Calculated properties

slab model of the orthorhombic Pca21 ZrO2 (010) surface (free-standing, 3 cation layers), polar c axis, bare surfaces
functional: r2SCAN on r2SCAN+rVV10 geometries
remark: not checked against measurements; it may have no barrier to the lower form; only metastable
surface energy per unit area (mean of both faces): 2.14 J/m2
ΔE vs. bulk monoclinic (P21/c): 1241.7 meV per cation
absolute vacuum-level difference between the two surfaces: 0.33 eV

a free-standing (011) film of 8 cation layers cut from polar orthorhombic (Pca21) HfO2, polar axis c, at -3% biaxial strain, with 1 × (OH⁻ added on the positive face and H⁺ added on the negative face) per 35 Å² cell
functional: r2SCAN+rVV10
remark: not checked against measurements; it may have no barrier to the lower form; only metastable
surface energy per unit area (mean of both faces, relative to the equally strained crystal and free H2O at 0 K): 1.43 J/m2
energy relative to the bulk monoclinic (P21/c) phase without strain and free H2O at 0 K: 516.1 meV per cation
energy of reaction of the pristine film with H2O, per charge pair formed on its faces (negative if exothermic): -4.661 eV
excess energy over the most stable geometry identified for the same slab: 7 meV per cation